Simulation summary

LAK run on In5Ga3As8 (space group Pm) (remark: doubtful: it includes the strain energy of another functional's geometry) finished: energy relative to the Pmm2 order with 38% unlike pairs = 4.522 meV/atom